OH-covered a-SiO2 with 4.1 OH nm⁻², reaction O-H* + O-Mn(iPr-amd)* → (O)2Mn* + HiPr-amd (later ligand exchange; following O-H* + Mn(iPr-amd)2 → O-Mn(iPr-amd)* + HiPr-amd; the grafted Mn is bonded to one O and one OH of the surface; iPr-amd = N,N'-diisopropylacetamidinato), 1.45 nm² surface cell by r²SCAN+rVV10 (remark: a second program differs on some of this step's energies; one patch of a glass that a learned potential made) -> ZPE correction to the reaction energy, with separated products as the final state 0.03 eV
amorphous In-Zn-O with In:Zn = 1:5, Zn atom (neighbours O at 1.97, 1.98 and 2.00 Å; nearest metal Zn at 2.81 Å; 1.9 Å from the defect) at an O vacancy with one H 2.0 Å away (charge 0; as H on metal; the missing O was bonded to 4 Zn; the metals nearest to the vacant site are Zn at 1.9 Å, Zn at 1.9 Å, Zn at 2.3 Å, Zn at 2.4 Å and Zn at 3.4 Å) by LAK on r²SCAN geometries (remark: a learned potential made the glass; it may ionize in a larger cell; this form is never the stable one in HSE06) -> integrated s spin density within the atom's PAW sphere 0.046 electrons, p-projected spin density integrated over the atomic PAW sphere 0.044 electrons, d component of the site-projected spin magnetisation (PAW sphere) 0.004 electrons
amorphous HfO2 on amorphous InGaZnO4, In atom (bonded to 5 O at 2.06 to 2.44 Å and 1 F at 2.11 Å; bonded to the added F; 1.6 Å into the amorphous InGaZnO4 from the interface) at an O vacancy with added F (charge +1; 0.9 Å into the amorphous InGaZnO4 from the interface) in a stack by r²SCAN ΔSCF on HSE06 geometries (remark: atoms' shifts narrowly missed their lab check; one small model of the interface; includes a wider rearrangement of the stack) -> core-level shift (CLS) of In 3d from its mean binding energy inside the pristine (defect-free) amorphous InGaZnO4 0.00 eV
Br-Si(100) surface (2×1, 1 Br on each dimer atom), etch step (*Si)2SiBr2 + HF(g) → (*Si)SiBr2F + *SiH (HF breaking the Si-Si back bond; once the site has reacted with 1 Br2), 1.18 nm² surface cell by HSE06-D3(BJ)//r²SCAN+rVV10 (remark: not checked against measurements; includes the strain of a crowded layer; one ligand starts as a bridge to another atom) -> pre-reaction adsorption energy (negative = favorable) -0.18 eV, reaction energy from separated reactants to product -0.53 eV, reaction energy from separated reactants to product at the most favorable site found -1.41 eV
w-AlN, complex formed by a B substitutional on Al and a C substitutional on N, charge 0, spin 1/2, about C1 symmetry, nucleus: Al with 3 N at 1.87 to 1.88 Å and 1 C at 2.10 Å, 2.1 Å from the atom with the most spin by HSE06 -> e²qQ/h of ²⁷Al 10.8 MHz, quadrupole asymmetry parameter 0.10, net unpaired spin inside the atomic Voronoi polyhedron 0.088 electrons, PAW-sphere s spin population of the atom 0.008 electrons, p-projected spin magnetization within the atom's PAW sphere 0.038 electrons, Nd↑ − Nd↓ in the atom's PAW sphere 0.013 electrons
clean a-Al2O3 slab, F atom (in CF; bonded to C) of reacted CF2 (split into CF (on Al and O) and F (on Al)), coverage 0.90 × 10¹⁴ cm⁻² by r²SCAN+rVV10 (remark: one small patch, and a learned potential made the glass; other products may be lower) -> d(F–C) 1.33 angstrom, height z (z = 0 at the top heavy atom of the adsorbate-free surface) 2.1 angstrom
rhombohedral LaAlO3 (space group R-3c), Cr on Al's site, net spin 2 μB at charge +1 and 3 μB at charge 0 by DD-r²SCAN (remark: the carrier changes its orbital on the way; from an extrapolated curve; such barriers missed their lab check, and real ones can be far lower) -> Eb,p (classical, CC diagram, q = 0 before capture) 0.08 eV
wurtzite-structure GaN containing 4.17 at.% beryllium and 4.17 at.% hafnium relative to total cations, fully relaxed Ga44Be2Hf2N48 supercell, one special quasi-random structure by r²SCAN+rVV10 -> effective CN of Ga 4.0, mean interatomic distance from Ga to its bonded neighbors 1.945 angstrom, effective CN of Be 4.0, mean interatomic distance from Be to its bonded neighbors 1.822 angstrom, effective CN of Hf 4.0, mean interatomic distance from Hf to its bonded neighbors 2.034 angstrom